First-principles data

DFT-HSE06 gives Y5InAl4 (P4/mmm) a density of states within about 0.2 eV of the Fermi level of 0.296 states/eV per atom.
r2SCAN+SOC gives the (0001) surface of Mg3Au2Ag2 (R-3m) (20.1 Å film) (remark: doubtful) a density of states within about 0.2 eV of the Fermi level of 0.250 states/eV per atom.
PBEsol+SOC gives VPd2 (Immm) a density of states within about 0.2 eV of the Fermi level of 0.820 states/eV per atom.
v2-sregTM gives the (100) surface of CuSbSe (Pmn21) (5.7 Å film) a density of states within about 0.2 eV of the Fermi level of 0.222 states/eV per atom.
DFT-PBEsol gives Mo<sub>4</sub>Nb<sub>5</sub> (No. 139) a density of states within about 0.2 eV of the Fermi level of 0.632 states/eV per atom.
HISS predicts that the (1 1 0) surface of GaCoRuMn (No. 216) (thickness t = 4.1 Å) has a density of states within about 0.2 eV of the Fermi level of 0.316 states/eV per atom, a spin polarisation near the Fermi level of -9.56 % and a largest spin moment on one atom of 4.481 μB.
DFT-HSE06 predicts that the (1 1 0) surface of Mo<sub>2</sub>Ti (No. 139) (thickness t = 8.8 Å) has a density of states within about 0.2 eV of the Fermi level of 0.631 states/eV per atom.
r2SCAN+SOC gives the (1 0 0) surface of Cu<sub>5</sub>Au (No. 65) (thickness t = 3.7 Å) a density of states within about 0.2 eV of the Fermi level of 0.299 states/eV per atom.
DFT-PBEsol predicts that the (0 1 0) surface of AgCoLa<sub>2</sub> (No. 11) (thickness t = 11.1 Å) has a density of states within about 0.2 eV of the Fermi level of 0.951 states/eV per atom.
vdW-DF-cx gives the (0 1 0) surface of CrV<sub>3</sub> (No. 71) (thickness t = 4.1 Å) a density of states within about 0.2 eV of the Fermi level of 1.582 states/eV per atom.
DFT (LDA) gives the (1 1 0) surface of Au<sub>2</sub>Ca<sub>2</sub>Ba (No. 36) (thickness t = 8.3 Å) (remark: doubtful) a density of states within about 0.2 eV of the Fermi level of 0.788 states/eV per atom.
DFT-r2SCAN gives LaPdHg (P-62m) a density of states within about 0.2 eV of the Fermi level of 0.684 states/eV per atom.
DFT-HSE06 predicts that the (1 0 0) surface of Co<sub>2</sub>LaP<sub>2</sub> (No. 129) (thickness t = 4.0 Å) has a density of states within about 0.2 eV of the Fermi level of 0.245 states/eV per atom, a spin polarisation near the Fermi level of -17.04 % and a largest spin moment on one atom of 1.919 μB.
DFT (LDA) gives InSbTe<sub>3</sub> (No. 10) a density of states within about 0.2 eV of the Fermi level of 0.349 states/eV per atom.
rev-vdW-DF2 predicts that a freestanding sheet of SnTi<sub>2</sub>NbS<sub>8</sub> (No. 5) (3-layer slab) has a density of states within about 0.2 eV of the Fermi level of 0.351 states/eV per atom.
DFT-HSE06 gives the (1 1 0) surface of D03 Fe<sub>3</sub>Ge (thickness t = 4.0 Å) a density of states within about 0.2 eV of the Fermi level of 0.346 states/eV per atom, a spin polarisation near the Fermi level of -34.95 % and a largest spin moment on one atom of 3.131 μB.
DFT-r2SCAN gives the (1 0 1) surface of CoGe<sub>2</sub> (No. 140) (thickness t = 5.6 Å) a density of states within about 0.2 eV of the Fermi level of 0.507 states/eV per atom.
DFT-r2SCAN gives the (0001) surface of Sc3Zr (P63/mmc) (5.1 Å film) a density of states within about 0.2 eV of the Fermi level of 1.732 states/eV per atom.
DFT-PBEsol gives TiNb (P4/nmm) a density of states within about 0.2 eV of the Fermi level of 1.669 states/eV per atom and a mean Fermi velocity of 3.272 10⁵ m/s.
rVV10 gives a freestanding sheet of W<sub>2</sub>NbS<sub>5</sub>Te (No. 8) (1-layer) a density of states within about 0.2 eV of the Fermi level of 0.402 states/eV per atom.
DFT-PBEsol gives NiMnSe<sub>3</sub> (No. 148) a density of states within about 0.2 eV of the Fermi level of 0.653 states/eV per atom, a spin polarisation near the Fermi level of -3.79 % and a largest spin moment on one atom of 2.662 μB.
r2SCAN+D3(BJ) predicts that a sheet of PtTa2S4Se2 (C2/m) (2 layers) has a density of states within about 0.2 eV of the Fermi level of 0.152 states/eV per atom.
DFT-HSE06 gives AgIr<sub>2</sub>Mg<sub>6</sub> (No. 164) a density of states within about 0.2 eV of the Fermi level of 0.367 states/eV per atom.
vdW-DF-cx predicts that a (10-10) thin film of GaAu (approximately 10 Å thick) has a density of states within about 0.2 eV of the Fermi level of 0.423 states/eV per atom.